With r²SCAN, we obtain for polar orthorhombic HfO2 (space group 29) with cation-site Y at 6.25% and compensating O vacancies on 1.56% of the O sublattice ((001) layer strained biaxially by -1%, random alloy modelled by a single Hf30Y2O63 SQS, no domain walls, long axis as 1 and polarization direction as 3, fluorite taken as the nonpolar reference) (remark: not checked against measurements) an elastic constant C11 of 409 GPa, an elastic constant C22 of 404 GPa, an elastic constant C33 of 412 GPa, an elastic constant C23 of 139 GPa, an elastic constant C13 of 126 GPa and an elastic constant C12 of 170 GPa.
Calculations on a Ga atom (bonded to 4 O at 1.83 to 1.86 Å) in non-crystalline In–Ga–Zn oxide with [In]:[Ga]:[Zn] = 3:1:1 (pristine, quenched model 2) with LAK on r2SCAN geometries (remark: such values missed their lab check; a learned potential made the glass) yield a C_Q (e²qQ/h) of ⁷¹Ga of 15.2 MHz.
Calculations on gaseous CHCl (name: chloromethylene) with binary-encounter-Bethe (BEB) theory on Hartree-Fock orbitals with an ωB97M-V threshold (remark: not checked against measurements; a ground state's spin is unsure) yield a total ionization cross section at an incident electron energy of 70 eV of 5.48 Å², a total ionization cross section at an incident electron energy of 100 eV of 5.29 Å², a total ionization cross section at an incident electron energy of 200 eV of 4.13 Å², a total ionization cross section at an incident electron energy of 500 eV of 2.38 Å² and a total ionization cross section at an incident electron energy of 1000 eV of 1.43 Å².
Calculations on the reaction Si-O + HF → Si-F + H-O of one molecule with one Si-O bond in reduced-density amorphous SiO2 (representative scissile bond of 1.61 Å, attacked Si center 4-fold coordinated by O, departing O 2-fold by Si with a bond angle of 146°) with r2SCAN+rVV10 (remark: not checked against measurements; the glass is a bond-switching model) yield a reactant complex energy with respect to the isolated molecule and the empty glass of -0.36 eV.
Calculations on an adlayer of OH on Al/Ir-terminated IrAl(110) (1.02 nm² cell) with r2SCAN+rVV10//rev-vdW-DF2 (remark: not checked against measurements; the surface itself rearranges; lies above a mixture of thinner and denser layers in rev-vdW-DF2) yield an average formation energy per adsorbate at a coverage of 9.8 nm⁻², relative to gas-phase H2O and H2 of -0.70 eV.
With r2SCAN+rVV10//rev-vdW-DF2, we obtain for the reaction MoO2(NH3)* → MoO(NH3)* + O* on Mo/N-terminated β-Mo2N(001) (remark: the same calculation in rev-vdW-DF2 missed its lab check) an activation barrier relative to the adsorbed reactant of 1.56 eV.
Calculations on interstitial H in a stack of amorphous SiO2 between TiN(001) electrodes with 1.7 extra O per nm² (distance to the outermost electrode plane 2.0 Å, interface 1, sheet density 8.6×10¹³ cm⁻²) with HSE (remark: one site in one model; not checked against measurements) yield a defect formation energy at the electrode Fermi level, referenced to H2 molecules of -0.25 eV.
Calculations on the gas-phase dissociation Hf(NMe2)2(OMe)⁺ → Hf(NMe2)(OMe) + NMe2⁺ with ωB97M-V//ωB97X-D3(BJ) (remark: not checked against measurements; a ground state's spin is unsure; the ion is taken intact, though it has a lower isomer) yield an E_diss at 0 K of 7.00 eV.
With PBE0-D3(BJ)//ωB97X-D3(BJ), we obtain for the gas-phase dissociation ZnMe(SH) → ZnMe + SH (remark: not checked against measurements) a bond dissociation energy D_0 of 3.65 eV.
Calculations on an O atom (bonded to 1 In, 1 Ga and 1 Zn at 1.83 to 2.18 Å) in amorphous InGaZnO4 (defect-free, quenched sample 1) with LAK on r2SCAN geometries (remark: such values missed their lab check; a learned potential made the glass) yield a nuclear quadrupole coupling constant C_Q of ¹⁷O of 2.60 MHz.
Calculations on one Cs atom on a free-standing trigonal-prismatic (1H) MoS2 monolayer lacking one S atom in the upper face and the S atom directly beneath it with RPBE on r2SCAN+rVV10 geometries (remark: the same calculation in r2SCAN+rVV10 missed its lab check) yield an E_ads at the most favorable site, referenced to the isolated atom, positive for binding of 2.36 eV, a transition-state energy for penetration relative to the free atom of 7.04 eV, a ΔE at the most stable site, relative to an adatom on the defect-free sheet of -0.98 eV and an energy relative to an adatom on the pristine sheet at the transition state for passing through of 8.42 eV.
Calculations on a nearest-neighbor Ge_Ga–V_Ga pair in wurtzite GaN (charge 0, spin 1, about C1 symmetry, nucleus: Ga with 4 N at 1.93 to 1.96 Å, 3.33 Å from the atom with the most spin) with DD-PBE0 on HSE06 geometries (remark: the isotropic part lacks core polarization) yield a Fermi contact term for ⁶⁹Ga of -46.7 MHz and a Ga-69 dipolar hyperfine constant A_dip (A∥ = A_iso + 2A_dip) of 0.52 MHz.
Calculations on rutile TiO2 with 1 Ca for Ti and 2 interstitial H in 8 formula units (lowest arrangement found, stress-free, space group Cm, the ideal rutile cell's axes a ≤ b) with r2SCAN+rVV10 (remark: this method missed its lab check; undoped rutile TiO2 comes out much too soft) yield a soft TO mode frequency for E ∥ a of 182 1/cm, a soft-mode wavenumber along b of 155 1/cm, a polar soft-mode frequency ωSM along c of 108 1/cm, a proportion of the ionic dielectric response along a arising from the soft phonon of 0.41, a Δε_soft/ε_ion along b of 0.12 and a c-axis soft-mode contribution normalized to the c-axis ionic dielectric constant of 0.15.
Calculations on N-doped amorphous In-Ga-O (one N_O, In:Ga = 2:1) (Fermi level at Ec, μ referenced to ½E[N2] and ½E[O2]) with HSE (remark: a learned potential made the glass; not checked against measurements, and a related check on crystals missed; a single hole may be bound too weakly) yield a σ(E_f) over sites, q = 0 of 0.16 eV.
With r²SCAN, we obtain for a nearest-neighbor Ge_Al–V_O pair in corundum (Al2O3) (in the q = +1 charge state) (remark: such values missed their lab check) an oxygen 1s initial-state chemical shift in binding energy, referenced to the perfect lattice and averaged over the 2 atoms in the lower-valued of 2 distinct sets lying 2.3 Å from the centre of the defect of 0.54 eV, an initial-state ΔEB(O 1s) w.r.t. perfect crystal (avg. of 2 atoms at r = 2.3 Å from defect center, higher-valued of 2 site types at this r) of 0.87 eV, an O 1s binding energy shift relative to defect-free bulk in the initial-state approximation (single atom 2.6 Å from the defect centre) of 0.75 eV, an initial-state O 1s BE shift vs. the perfect crystal (avg. of 2 atoms, 2.8 Å from defect center) of 0.60 eV, an O 1s binding energy shift relative to defect-free bulk in the initial-state approximation (single atom 2.9 Å from the defect centre) of 0.52 eV and an initial-state ΔEB(O 1s), defective minus perfect crystal, for a single atom 3.1 Å from the defect centre (lower signed value of 2 site types there) of -0.16 eV.
Calculations on SiMe3Cl adsorbed on Si(110), with one H on each top Si atom (molecular adsorption, coverage 0.80 nm⁻²) with r2SCAN+rVV10 yield a distortion energy of the surface on adsorption of 0.00 eV, a molecular deformation energy on adsorption of 0.00 eV, an E_int between the deformed adsorbate and surface of -0.30 eV and a nonlocal dispersion contribution to the adsorption energy of -0.23 eV.
Calculations on penetration of atomic fluorine into the silicon-terminated (111) surface of C54-phase TiSi2 (axes a < b < c, the most weakly bound atom of an adsorbed layer of 4.4 F atoms/nm² (3 per cell), with the others left on the surface, from its most stable site up to 2.15 Å deep to that 2.15 to 4.3 Å deep) with r2SCAN+rVV10 on rescaled rev-vdW-DF2 geometries (remark: not checked against measurements; the clean surface is partly reconstructed; a lower route may have been missed) yield an overall classical barrier height (ZPE excluded) of 0.42 eV.
Calculations on isolated Al atom on substrate-free single-layer h-BN with a 21.8° misorientation tilt boundary of pentagons and heptagons having homonuclear N-N bonds with RPBE on r2SCAN+rVV10 geometries (remark: the same calculation in r2SCAN+rVV10 missed its lab check) yield an E_ads at the most favorable site, referenced to the isolated atom, positive for binding of 2.13 eV and a ΔE at the most stable site, relative to an adatom on the defect-free sheet of -2.17 eV.
With B2GP-PLYP-D3(BJ)//ωB97X-D3(BJ), we obtain for the MoCl2⁺ + Br + 2e⁻ channel in electron ionization of gaseous MoCl2Br (remark: not checked against measurements) a thermodynamic threshold energy at 0 K of 11.98 eV.
Calculations on the gas-phase reaction GeH3Me → GeH2Me + H with a collision-limit estimate on r2SCAN-D4//PBE0-D3(BJ) (remark: not checked against measurements) yield an upper-limit estimate of log10(k∞ / s⁻¹) at T = 200 °C of -20.7, an upper-limit estimate of log10(k∞ / s⁻¹) at T = 300 °C of -14.0 and an upper-limit estimate of log10(k∞ / s⁻¹) at T = 400 °C of -9.4.
Calculations on O interstitial in a TiN(001)/amorphous Ta2O5/TiN(001) stack (distance to the outermost electrode plane 1.9 Å, interface 1, sheet density 8.6×10¹³ cm⁻²) with HSE (remark: one site in one model; the defect moves or rebonds away from this site; not checked against measurements) yield a defect formation energy at the electrode Fermi level, referenced to O2 molecules of -3.29 eV.
With r²SCAN, we obtain for Hf0.5Zr0.5O2 in the polar orthorhombic phase (space group Pca2_1, No. 29) with uncompensated V_O on 1.56% of O sites ((001)-oriented film at 0% biaxial strain, single Hf16Zr16O63 special quasirandom structure) (remark: not checked against measurements) a tr(ε^S)/3 (static, relative) of 23.6, a film k value (static, out-of-plane, fixed strain) of 24.6, a mean high-frequency relative permittivity of 5.07, an εaa(0) at fixed strain, a being the long axis of 20.6, a clamped static relative permittivity along b of 25.6 and a clamped static relative permittivity along the polar axis c of 24.6.
With transition-state theory on ωB97M(2)//PBE0-D3(BJ), we obtain for the gas-phase reaction MoCl5 + NH3 → MoCl4(NH2) + HCl (remark: not checked against measurements; the barrier from the reactants' complex may be much higher) a base-10 logarithm of the per-molecule reaction rate in s⁻¹ at 200 °C and p(co-reactant) = 100 Pa of -0.2, a base-10 logarithm of the per-molecule reaction rate in s⁻¹ at 300 °C and p(co-reactant) = 100 Pa of 0.2 and a base-10 logarithm of the per-molecule reaction rate in s⁻¹ at 400 °C and p(co-reactant) = 100 Pa of 0.6.
With rev-vdW-DF2, we obtain for Sc(cyclo[CCHCHCHCH])Cp2 adsorbed on Sc/Si-terminated ScSi(010) (axes c < a < b) a shortest Sc-Si distance (adsorbate Sc, surface Si) of 2.90 angstrom, a shortest adsorbate-surface Sc-Sc bond length of 3.48 angstrom, a shortest C-Sc distance (adsorbate C, surface Sc) of 2.59 angstrom, a shortest H-Sc distance (adsorbate H, surface Sc) of 2.15 angstrom, a r_max(Sc–C), adsorbate-internal bonds of 2.62 angstrom and a maximum C–C bond distance in the adsorbate of 1.45 angstrom.